Computed values

With r2SCAN meta-GGA, we obtain for O_i-O_i in diamond cubic Si (charge 0, Cs symmetry, atom: one of the defect's two O, with 2 Si as neighbours) an on-site force constant along the stiffest axis (all other atoms fixed) of 54.7 eV/Å², a middle eigenvalue of the on-site force-constant matrix with all other atoms held fixed of 8.45 eV/Å² and an on-site force constant along the softest direction (all other atoms fixed) of 2.18 eV/Å².